r2SCAN+rVV10 predicts that the reaction P-O + HCl → P-Cl + H-O of one molecule with one P-O bond in Si28B6P4O75 model of BPSG with three B and two P for every 14 Si (at the TS of one bond taken as typical, 1.56 Å long, attacked P 4-fold coordinated by O, leaving O attached to 1 P and 1 Si at 147° from the bond) (remark: the glass is a bond-switching model) has a distance between the attacked P and the leaving O of 1.99 Å, a distance from the molecule-derived Cl to the attacked P site of 2.46 Å, a d(Cl_molecule–H_transferred) of 1.81 Å and an O(leaving)–H(transferred) distance of 1.02 Å.